Computed values

Compound; System; Method; Remark; Segregation energy at the most stable site, relative to the most stable site in bulk Ru (negative = bound) [eV]
Si-decorated (10-13)[1-210] symmetric tilt grain boundary in hcp Ru; solute coverage 1.5 atoms/nm²; RPBE; the same calculation in r2SCAN missed its lab check; -0.66